| formula | case | method | remark | +1/0 trap level above the valence band edge of amorphous Al$_2$O$_3$ [eV] |
|---|---|---|---|---|
| an O vacancy near the interface of amorphous Al2O3 on amorphous SiO2 | 0.1 Å into the amorphous SiO2 from interface 2, at a site bonded to 1 Al + 1 Si | HISS | one site in one model; a metastable level in HSE06; includes a wider rearrangement of the stack; not converged with the cell's size; the same calculation in HSE06 missed its lab check | 2.21 |